First-principles data

[TASK on r2SCAN geometries] R3m InGaZnO₄ with 11.1% of the In atoms replaced by Hf (1.4×10²¹ cm⁻³), crystal with Ga and Zn in separate layers, periodic array of neutral dopants, at the undoped r2SCAN lattice, site symmetry m, no spin-orbit coupling (remark: the same calculation in HSE06 missed its lab check; another form is close in energy, and other methods may prefer it): calculated change in the band gap on doping (between the host-like band edges) = -0.001 eV
[r2SCAN-D4/SMD//B3LYP-D4] the aqueous oxidation of the Si-Si bond of SiH2(OH)-Si(SiH3)2GeH3 (a cluster model of SiGe) by peracetic acid, 3 further explicit waters, etchant at 1 mol/L, multistep oxidation (remark: this method missed its lab check): Gibbs energy barrier at 25 °C (largest rise from the reactants or any minimum reached first) = 73.5 kJ/mol, log10 of the Eyring rate per bond in s⁻¹ (25 °C, 1 mol/L of etchant) = -0.1
[r2SCAN+rVV10] Mg-doped 180° (010) domain wall (Mg on the Hf site) in the polar orthorhombic Pca2_1 phase of HfO₂, with the tetragonal pattern reversed and the polar layers in register, which is locally Pbca, charge -2, defect at (0, 0, 0) of the non-polar parent's cell, one defect per 53 Å² of wall (remark: not checked against measurements; uncorrected for its images' field, which can attract the wall): binding energy to the wall (positive if they attract) = 0.039 eV, size of its energy difference between the two domains = 0.000 eV
[r2SCAN+rVV10//rev-vdW-DF2] the reaction SiCl2F* → SiCl2* + F* on Ni/Si-terminated NiSi(010) (axes b < a < c) (remark: not checked against measurements): reaction energy (each species adsorbed separately) = -0.76 eV
[HSE06 (relaxed in HSE06)] self-trapped holes (a peroxide at charge +2) in amorphous In-Ga-Zn oxide (In:Ga:Zn = 1:1:4), mean over sites at the top of the valence band (remark: a learned potential made the glass; not checked against measurements, and a related check on crystals missed): effective correlation energy U = -0.58 eV
[detailed balance with unit sticking on RPBE//rev-vdW-DF2] AlH₂(CH₃) adsorbed on the Al/Ir termination of IrAl(110) (remark: the same calculation in rev-vdW-DF2 missed its lab check on binding energies; a bond is so stretched that an adsorbate may be little more than its pieces): log10 of the desorption rate constant in s⁻¹ (200 °C) = -17.4, log10 of the desorption rate constant in s⁻¹ (300 °C) = -11.5, log10 of the desorption rate constant in s⁻¹ (400 °C) = -7.4
[transition-state theory on rev-vdW-DF2//r2SCAN+rVV10] amorphous HfO₂ with 6.7×10¹⁴ OH/cm², bis(cyclopentadienyl)dimethylhafnium adsorbed on a full inhibitor layer of aniline (bound by aniline + OH* → C6H6N* + H2O; 4.2 per nm²), 1.19 nm² cell, gas at 10 Pa (remark: not checked against measurements; one patch of a glass that a learned potential made; with estimated vibrations): log10 of the equilibrium fractional coverage by the intact molecule, ignoring reactions (250 °C) = -9.2
[DFT-r2SCAN] amorphous In-Ga-Zn-O (In:Ga:Zn = 1:4:1), O atom (bonded to 3 Ga at 1.85 to 1.94 Å), defect-free, quenched sample 2 (remark: such values missed their lab check; a learned potential made the glass): quadrupole coupling C_Q of ¹⁷O = 5.56 MHz, field-gradient asymmetry η = 0.22
[DFT-PBEsol] polar orthorhombic (Pca21) HfO2 with Al on 6.25% of the cation sites, Ce on 3.12% of the cation sites and compensating vacancies on 1.56% of the O sites, stress-free, one quasi-random Hf29Al2CeO63 cell, uniform polarization reversal with oxygen crossing the cation planes, through Pbcm (remark: the same calculation in r2SCAN+rVV10 missed its lab check; includes an atom's hop to another site; real films switch at far lower fields): intrinsic coercive field from the path's steepest slope (forward) = 16.4 MV/cm, intrinsic coercive field from the path's steepest slope (backward) = 16.3 MV/cm
[r2SCAN+rVV10] antipolar orthorhombic (Pbca) Hf0.5Zr0.5O2 with Ni on 9.38% of the cation sites and compensating vacancies on 4.69% of the O sites, stress-free, one quasi-random Zr15Hf14Ni3O61 cell (remark: an electronic state is unsure): mean Bader charge of Ni = 1.30 e, mean Bader charge of Hf = 2.71 e, mean Bader charge of Zr = 2.68 e, mean Bader charge of O = -1.35 e
[DFT-PBEsol] wurtzite-structure GaN with 8.33% of its cation sites occupied by Gd, (0001) film at +3% biaxial strain, one quasi-random Ga44Gd4N48 cell (remark: not checked against measurements): electromechanical coupling kt² = 6.4 %
[r2SCAN+rVV10] β-Si₃N₄ (0001) facet functionalized with NH₂ at 6.0/nm² and NH at 6.0/nm², Si atom (bonded to 4 Cl, and to N of the surface) of intact adsorbed SiCl4, coverage 0.67 per nm²: shortest bond length Si-Cl = 2.07 Å, longest bond length Si-Cl = 2.23 Å, bond length Si-N (to the surface) = 1.84 Å, height above the adsorbate-free surface's top heavy atom = 1.8 Å
[ωB97M-V//ωB97X-D3(BJ)] removal of one neutral bromine atom from gaseous BBr₂I⁻ to leave BBrI⁻ (remark: not checked against measurements): dissociation energy at 0 K = 3.33 eV
[PBE0-D3(BJ)/SMD//B3LYP-D4] combined attack of HF and H₃O⁺ on Si(OH)F₂-OH with Si–O bond breaking in aqueous medium, 3 further explicit waters, etchant at 1 mol/L, its parts already together, associative path (remark: this method missed its lab check): Gibbs energy barrier at 25 °C (largest rise from the reactants or any minimum reached first) = 49.9 kJ/mol, log10 of the Eyring rate per bond in s⁻¹ (25 °C, 1 mol/L of preassociated etchant) = 4.0
[PBEsol on r2SCAN geometries] TaSi₂ [P6₂22], substitutional Ti on the Ta site (remark: not checked against measurements): solution energy (against bulk Ti and bulk Ta) = -0.42 eV
[a mean-field microkinetic model on RPBE//rev-vdW-DF2 (worse than guessing on published processes)] thermal ALD of NbSi2 on Si-terminated NbSi2(10-12) from NbCp(CO)4, then SiH3CH3, doses: 10 Pa for 2 s then 100 Pa for 10 s, with 5 s purges (remark: this model missed its lab check; the model has no sink for the precursor's carbon, so any that stays limits growth; saturation is unsure, as dense layers rebuild the surface; no growth of NbSi2, with solid SiC favoured; that may be false, as this functional puts deposition too far uphill): net Nb growth per cycle (400 °C) = 0.00 atoms/nm², net Si growth per cycle (400 °C) = 0.00 atoms/nm²
[ωB97M-V//ωB97X-D3(BJ)] gas-phase dissociation WEtCl5⁻ → WEtCl4 + Cl⁻ (remark: not checked against measurements; far from the other functionals): dissociation energy at 0 K = 2.14 eV
[rev-vdW-DF2] the reaction Ir(EtCp)(chd)* → Ir(cyclo[C(CHCH3)CHCHCHCH])(chd)* + H* on Ir(111) precovered with 7.4 O per nm², 1.61 nm² cell, chd: 1,3-cyclohexadiene (remark: the barrier may be too high, as the path starts above the reactants' lowest state): C-H distance in the transition state (breaking bond) = 1.85 Å, magnitude of the transition state's imaginary frequency (rigid slab) = 184 cm-1, net Bader charge on the adsorbate in the transition state = 0.46 e, zero-point correction to the forward barrier = -0.16 eV
[DFT-r2SCAN] wurtzite AlN with Ca on 4.17% of the cation sites and Ta on 2.08% of the cation sites, stress-free, one quasi-random Al45Ca2TaN48 cell (remark: the same calculation in r2SCAN+rVV10 missed its lab check): optical permittivity perpendicular to c = 4.34, optical permittivity along c = 4.55
[rev-vdW-DF2] CH₃CHCCCH₂(a) → CH₃CCCCH₂(a) + H(a) on the (110) face of CsCl-prototype RuSi terminated by both Ru and Si: C-H distance in the transition state (breaking bond) = 1.69 Å, magnitude of the transition state's imaginary frequency (rigid slab) = 646 cm-1, net Bader charge on the adsorbate in the transition state = -1.71 e, zero-point correction to the forward barrier = -0.17 eV
[scalar-relativistic r2SCAN] an isolated pair of neutral Sc and Ga atoms, lowest electronic state found: highest occupied orbital energy (1.8 Å apart) = -3.79 eV, highest occupied orbital energy (2 Å apart) = -3.55 eV, highest occupied orbital energy (2.2 Å apart) = -3.51 eV, highest occupied orbital energy (2.4 Å apart) = -3.94 eV
[HSE06 on r2SCAN geometries] a-InGaZnO₄, O atom (bonded to 2 In, 1 Ga and 1 Zn; 3.28 Å from the defect) at an O vacancy holding one H (charge -1; as H on metal; the missing O was bonded to 2 In and 1 Ga; nearest metals In at 1.9 Å, In at 2.5 Å, Ga at 3.1 Å, Ga at 3.7 Å and Ga at 3.8 Å) (remark: such values missed their lab check; a learned potential made the glass; it may ionize in a larger cell; metals trap two of the electrons, and in HSE06 such forms are almost never as stable as charge +1; the sign means little, as η is near 1): quadrupole coupling C_Q of ¹⁷O = -3.01 MHz
[DD-PBE0] O_i in a-Ga-Zn-O (Ga:Zn = 1:5), at a site where it rests at charge 0 as a peroxide ion, with O bonded to Zn at 1.97 Å, Zn at 2.26 Å, Zn at 2.31 Å, Zn at 2.35 Å, and O bonded to Zn at 2.01 Å, Zn at 2.16 Å (remark: a learned potential made the glass; not checked against measurements, and a related check on crystals missed; one site in one model): transition level below conduction band (0/-2) = 1.46 eV, transition level above valence band (0/-2) = 2.14 eV
[r2SCAN on r2SCAN+rVV10 geometries] pristine W(110), Cl atom (bonded to 3 W of the surface; one of 3 alike) of reacted SiCl4 (split into ClSi (on W) and 3 × Cl (on W)), coverage 0.88 per nm² (remark: other products may be lower): Bader charge of Cl (ground state) = -0.62 e, Bader charge of Cl (with the core hole, counting its charge) = -0.12 e, adsorbate's gain of Bader electrons with the core hole (which overstates the charge transfer) = 0.60, range of the initial-state Cl 2p3/2 shifts over the like atoms (highest less lowest) = 0.09 eV